Computed values

WC gives Sr2GeO4 (strontium orthogermanate) (No. 70) (remark: doubtful: it includes the strain energy of another functional's geometry) a formation energy of -2.59 eV/atom.